HSE06 + one-dimensional multiphonon theory run on diamond-cubic germanium, V_Ge-B_Ge pair, net spin 0 μB at charge -1 and 1 μB at charge -2 (remark: the spin is unsure; the pair isn't bound at some charges; depends on the cell's size; from an extrapolated curve; other routes probably dominate; such values missed their lab check badly, and real capture can be far faster) finished: direct multiphonon-emission cross section for conduction-band electron capture at 300 K, q = -1 = 1.3e-18 cm², direct multiphonon-emission cross section for conduction-band electron capture at 150 K, q = -1 = 5.1e-21 cm², direct multiphonon-emission cross section for conduction-band electron capture at 450 K, q = -1 = 1.2e-17 cm², Cn (300 K, direct multiphonon capture, defect charge q = -1 before capture) = 3.2e-11 cm³/s, Ea of the electron capture cross section around 300 K, defect initially in charge state -1 = 0.17 eV
DD-r2SCAN + one-dimensional multiphonon theory with HSE06 coupling run on monoclinic gallium sesquioxide, V_O-N_O pair, on the O site with 4 Ga neighbours at a mean 2.01 Å and the O site with 3 Ga neighbours at a mean 1.87 Å, net spin 1 μB at charge 0 and 0 μB at charge -1, in a metastable form at charge 0 (remark: one charge is never the lowest (negative U); the host also self-traps holes; from an extrapolated curve; other routes probably dominate; such values missed their lab check badly, and real capture can be far faster) finished: direct multiphonon hole capture cross-section at 300 K, charge state -1 = 3.6e-21 cm²
HISS + one-dimensional multiphonon theory with HSE06 coupling run on wurtzite GaN (space group P63mc), Be on Ga's site next to a vacancy of Ga, net spin 3 μB at charge -1 and 2 μB at charge -2, in a metastable form at charge -2 (remark: the spin is unsure; from an extrapolated curve; other routes probably dominate; such values missed their lab check badly, and real capture can be far faster) finished: direct multiphonon hole capture cross-section at 300 K, charge state -2 = 4.7e-21 cm²
HISS + one-dimensional multiphonon theory with HSE06 coupling run on monoclinic InGaZnO₄ (indium gallium zinc oxide) (space group P2/m, no. 10), N_O-Mg_Zn pair, with its cations ordered, on the O site with 2 Ga + 2 Zn neighbours at a mean 1.99 Å, net spin 1 μB at charge +2 and 0 μB at charge +1, in a metastable form at charge +1 (remark: one charge is never the lowest (negative U); the pair isn't bound at some charges; other routes probably dominate; such values missed their lab check badly, and real capture can be far faster) finished: direct multiphonon-emission cross section for conduction-band electron capture at 300 K, q = +2 = 4.5e-16 cm²
HISS + one-dimensional multiphonon theory with HSE06 coupling run on monoclinic zirconium(IV) oxide, Se_O, on the O site with 3 Zr neighbours at a mean 2.09 Å, net spin 0 μB at charge +4 and 1 μB at charge +3, in a metastable form at charge +4 (remark: it has rearranged away from the named sites; one charge is never the lowest (negative U); the carrier moves to other atoms on the way, and a lower barrier may exist; other routes probably dominate; depends on where the coupling is taken; such values missed their lab check badly, and real capture can be far faster) finished: direct multiphonon-emission cross section for conduction-band electron capture at 300 K, q = +4 = 1.2e-20 cm²
DD-r2SCAN + one-dimensional multiphonon theory with HSE06 coupling run on rhombohedral perovskite lanthanum aluminium oxide, Ti_Al, net spin 0 μB at charge +1 and 1 μB at charge 0 (remark: from an extrapolated curve; other routes probably dominate; depends on where the coupling is taken; such values missed their lab check badly, and real capture can be far faster) finished: direct multiphonon-emission cross section for conduction-band electron capture at 300 K, q = +1 = 1.1e-17 cm²
HISS + one-dimensional multiphonon theory with HSE06 coupling run on elemental silicon-I, Fᵢ-Ge_Si pair, net spin 1 μB at charge 0 and 0 μB at charge -1, in a metastable form at charge -1 (remark: one charge is never the lowest (negative U); it has rearranged away from the named sites; the pair isn't bound at some charges; one charge would lose its carrier to a band; such values missed their lab check badly, and real capture can be far faster) finished: direct multiphonon-emission cross section for conduction-band electron capture at 300 K, q = 0 = 1.8e-16 cm²
HISS + one-dimensional multiphonon theory with HSE06 coupling run on bixbyite In2O3 (space group Ia-3), Ti on In's site next to a vacancy of In, on the In site with 6 O neighbours at a mean 2.18 Å and the In site with 6 O neighbours at a mean 2.19 Å, net spin 2 μB at charge +2 and 1 μB at charge +1 (remark: the same atoms are lower as another defect; other routes probably dominate; such values missed their lab check badly, and real capture can be far faster) finished: direct multiphonon-emission cross section for conduction-band electron capture at 300 K, q = +2 = 2.7e-17 cm²
HISS + one-dimensional multiphonon theory with HSE06 coupling run on MgO (space group Fm-3m), Cu on Mg's site, net spin 2 μB at charge +1 and 1 μB at charge 0 (remark: other routes probably dominate; such values missed their lab check badly, and real capture can be far faster) finished: direct multiphonon hole capture cross-section at 300 K, charge state 0 = 1.2e-19 cm²
HSE06 + one-dimensional multiphonon theory run on HfZrO₄ (hafnium zirconate) (space group Pc, no. 7), Au_Hf, net spin 1 μB at charge 0 and 0 μB at charge -1 (remark: the host also self-traps holes; near or past the s-wave limit, so it only shows fast capture; depends on where the coupling is taken; such values missed their lab check badly, and real capture can be far faster) finished: direct multiphonon hole capture cross-section at 300 K, charge state -1 = 8e-14 cm², direct multiphonon hole capture cross-section at 150 K, charge state -1 = 1.2e-13 cm², direct multiphonon hole capture cross-section at 450 K, charge state -1 = 6.7e-14 cm², direct multiphonon hole capture coefficient at 300 K for the defect in charge state -1 = 5.9e-07 cm³/s, thermal activation energy of σp near 300 K, hole capture by the defect in charge state -1 = -0.01 eV
HISS + one-dimensional multiphonon theory with HSE06 coupling run on zinc blende gallium(III) antimonide (space group F4̄3m, no. 216), Sb_Ga, net spin 0 μB at charge +2 and 1 μB at charge +1 (remark: from an extrapolated curve; other routes probably dominate; such values missed their lab check badly, and real capture can be far faster) finished: direct multiphonon-emission cross section for conduction-band electron capture at 300 K, q = +2 = 1e-21 cm²
HISS + one-dimensional multiphonon theory with HSE06 coupling run on wurtzite AlN (space group P63mc), Mn on Al's site, net spin 4 μB at charge 0 and 5 μB at charge -1 (remark: from an extrapolated curve; other routes probably dominate; such values missed their lab check badly, and real capture can be far faster) finished: direct multiphonon hole capture cross-section at 300 K, charge state -1 = 3.6e-19 cm²
HSE06 + one-dimensional multiphonon theory run on beta-Si3N4 (space group P63/m), Ti on Si's site next to interstitial H, net spin 1 μB at charge 0 and 0 μB at charge -1, in a metastable form at charge 0 (remark: a lower electronic state was found; one vibration describes it poorly; from an extrapolated curve; other routes probably dominate; such values missed their lab check badly, and real capture can be far faster) finished: direct multiphonon hole capture cross-section at 300 K, charge state -1 = 2.1e-16 cm², direct multiphonon hole capture cross-section at 150 K, charge state -1 = 4.1e-16 cm², direct multiphonon hole capture cross-section at 450 K, charge state -1 = 1.4e-16 cm², direct multiphonon hole capture coefficient at 300 K for the defect in charge state -1 = 2.4e-09 cm³/s, thermal activation energy of σp near 300 K, hole capture by the defect in charge state -1 = -0.02 eV
HISS + one-dimensional multiphonon theory with HSE06 coupling run on cubic diamond (carbon), N_C, net spin 1 μB at charge 0 and 0 μB at charge -1 (remark: from an extrapolated curve; such values missed their lab check badly, and real capture can be far faster) finished: direct multiphonon-emission cross section for conduction-band electron capture at 300 K, q = 0 = 1.5e-16 cm²
HISS + one-dimensional multiphonon theory with HSE06 coupling run on hexagonal lanthanum sesquioxide, C_O, net spin 1 μB at charge -1 and 0 μB at charge -2 (remark: other routes probably dominate; depends on where the coupling is taken; such values missed their lab check badly, and real capture can be far faster) finished: direct multiphonon-emission cross section for conduction-band electron capture at 300 K, q = -1 = 7.3e-22 cm²
HSE06 + one-dimensional multiphonon theory run on antiferrodistortive strontium titanium trioxide, Cr_Ti, net spin 2 μB at charge 0 and 3 μB at charge -1 (remark: the carrier changes its orbital on the way; depends on the cell's size; may include a distortion of the host itself; from an extrapolated curve; other routes probably dominate; such values missed their lab check badly, and real capture can be far faster) finished: direct multiphonon hole capture cross-section at 300 K, charge state -1 = 9e-16 cm², direct multiphonon hole capture cross-section at 150 K, charge state -1 = 1.4e-15 cm², direct multiphonon hole capture cross-section at 450 K, charge state -1 = 6.6e-16 cm², direct multiphonon hole capture coefficient at 300 K for the defect in charge state -1 = 5.9e-09 cm³/s, thermal activation energy of σp near 300 K, hole capture by the defect in charge state -1 = -0.02 eV